DFT results

Task: estimate the DFT (PBEsol) result for RbScOSe [Pmm2].
Answer: volume 26.1 Å³/atom

Q: What does rigid-ion Morse (force field) give for the magnesium zinc oxide Mg4Zn3O7 [Imm2]?
A: The volume is 9.3 Å³/atom.